Calculated properties

crystal & symmetry & case & functional & surface energy [J/m2] \\
\hline
Ba3Al2P4 & Pnma, #62 & (001) face & DFT (r2SCAN) & 0.69 \\
HfGe2O6 & C2/c, #15 & (310) face & DFT (r2SCAN) & 1.11 \\
In2Ti2O7 & C2/m, #12 & (010) face & DFT (r2SCAN) & 1.17 \\
Ca5Ni3 & C2/m, #12 & (201) face, non-spin-polarized & DFT (r2SCAN) & 0.52 \\